Simulation summary

Within r2SCAN+rVV10, a surface Zr atom (bonded to 6 O, and to C of the adsorbate; 0.7 Å below the adsorbate-free surface's top heavy atom; one of 2 alike) beside the adsorbed product of the step ZnEt* → Zn* + Et* (earlier: ZnEt2 dissociates at its bond to Et) on clean (-111) face of ZrO2 in the monoclinic phase (0.75 nm⁻² coverage) (remark: the product may have lower forms) is found to have a shortest Zr–O bond of 2.14 Å, a longest Zr-O bond distance of 2.36 Å and a Zr–C(ads) bond length of 2.27 Å.